First-principles data

compound, space group, case, theory, remark, result
"SiO2 (amorphous, Si-CH3 surface density 4.1/nm²)", -, "Mo(CO)6 adsorbed, 1.45 nm² supercell", r2SCAN+rVV10, not checked against measurements; one patch of a glass that a learned potential made; the slab may have a lower form, "adsorption energy of the intact molecule, negative when bound -0.55 eV"
m-hafnium dioxide, -, "complex of Y incorporated on the Hf sublattice and an O vacancy, charge 0, spin 1/2, on the O site with 3 Hf at a mean 2.08 Å, about C1 symmetry, nucleus: O with 2 Hf at 2.02 to 2.04 Å and 1 Y at 2.23 Å, 3.68 Å from the atom with the most spin", PBEsol on HSE06 geometries, -, ¹⁷O hyperfine coupling (A_xx + A_yy + A_zz)/3 -6.05 MHz; anisotropic part b of the ¹⁷O hyperfine interaction (A∥ = a_iso + 2b) -1.63 MHz; quadrupolar coupling constant χ of oxygen-17 1.24 MHz; Voronoi spin population of the atom 0.029 electrons
triclinic IrTe2, P-1, "r2SCAN structure, axes a < b < c", LAK + Boltzmann transport with a constant mean free path, "the same calculation in r2SCAN missed its lab check; without dispersion, so weakly bound layers or chains may lie too far apart; the mean Hall coefficient's sign depends on the scattering that is assumed; so anisotropic that a polycrystal's value can lie far from the mean", direction-averaged ordinary low-field Hall coefficient R_H at 295 K (negative for electrons) 3.19 ×10⁻¹⁰ m³/C
carbon–magnesium neutral-atom pair in isolation, -, "lowest state found, E(AB) − E(A) − E(B)", scalar-relativistic CCSD(T), not checked against measurements, interaction potential at an internuclear distance of 0.07 Å 9409.5 eV; interaction potential at an internuclear distance of 0.1 Å 5602.9 eV; interaction potential at an internuclear distance of 0.125 Å 3933.2 eV; interaction potential at an internuclear distance of 0.15 Å 2896.3 eV; interaction potential at an internuclear distance of 0.2 Å 1750.4 eV; interaction potential at an internuclear distance of 0.25 Å 1166.7 eV
bare Mo(110), -, "reaction MoCp2H2 → C10H11Mo* + H* (by C-H scission; MoCp2H2 = bis(cyclopentadienyl)dihydridomolybdenum) at a full inhibitor layer of butanethiol (bound by BuSH → C4H9S* + ½ H2; 5.9 per nm²), less one molecule per cell,, 1.54 nm² cell, gas at 10 Pa", transition-state theory on optB88-vdW//r2SCAN+rVV10, "not checked against measurements; from a constrained structure, not a true saddle; the inhibitors move aside, over an unknown barrier; the top may be a constrained point on the way into the layer; with estimated vibrations", "Arrhenius activation energy of the surface reaction starting from the adsorbed state at 250 °C 1.26 eV; log10 of the first-order rate constant for reaction of the adsorbed species, in s⁻¹, at 250 °C -0.1; log10 of the reverse rate constant in s⁻¹ at 250 °C 10.4; log10 of the reaction probability per surface collision at 250 °C -11.3"
GaF3(01-12) at its fivefold site, -, "reaction Ga* + 3 F* + 3 SiCl4(g) → Ga vacancy + GaCl3(g) + 3 SiFCl3(g) at a top Ga atom (originally bonded to 5 F), 2.01 nm² cell", RPBE//r2SCAN+rVV10, r2SCAN+rVV10 missed its lab check on which materials etch, "overall reaction energy, normalized per atom removed -0.19 eV"
gas-phase ligand exchange between Ta(CH3)3Cl2 and AlH3 to form TaH(CH3)3Cl and AlH2Cl, -, -, collision-limit rate theory on CCSD(T)//ωB97X-D3(BJ), "not checked against measurements; no saddle was found, and the real rate may be far lower", upper-bound log₁₀[k_∞(100 °C)/(cm³ molec⁻¹ s⁻¹)] -11.1; upper-bound log₁₀[k_∞(200 °C)/(cm³ molec⁻¹ s⁻¹)] -10.4; upper-bound log₁₀[k_∞(300 °C)/(cm³ molec⁻¹ s⁻¹)] -9.9; upper-bound log₁₀[k_∞(400 °C)/(cm³ molec⁻¹ s⁻¹)] -9.7
"Cl-adsorbed Si(100) (θ = 5.1 Cl/nm², clean starting surface: p(2×2), buckled dimers)", -, "removal of one surface atom as SiCl2(g), 1.18 nm² surface cell", RPBE//r2SCAN+rVV10, not checked against measurements; an upper bound, "minimum removal energy over the sites sampled, any ligands coming from the surface 4.00 eV"